With vdW-DF-cx, we obtain for Zr2SeTe2S (Cm) (remark: doubtful: it includes the strain energy of another functional's geometry) an energy of mixing from Zr2SeTe3 and Zr2SeS3 in the Pm structure of 4.420 meV/atom.